DFT results

According to HSEsol, trigonal TlCuSc$_2$O$_4$ in P$\bar{3}$m1 has a volume of 13.3 Å3/atom.

At the r2SCAN level, monoclinic Y$_4$GeS$_4$ (1 0 1) in C2/m shows a surface formation energy of 0.64 J m⁻².